Calculated properties

reaction Rh(EtCp)(cod)* + O* → Rh(cyclo[C(CHCH3)CHCHCHCH])(cod)* + OH* on Rh(100), cod: 1,5-cyclooctadiene; optB88-vdW//rev-vdW-DF2 (remark: this method puts whole depositions too far uphill; an adsorbed state has a lower form, perhaps behind a barrier; an adsorbate's ring lies on the surface, and has nearly left its metal); energy of reaction with all species adsorbed separately: -1.95 eV